Calculated properties

Compound, Symmetry, Method, Inverse screening length μ [Å⁻¹]
Na2LiAs, P63/mmc, a fit to the RPA's screening (on r²SCAN's bands), 1.03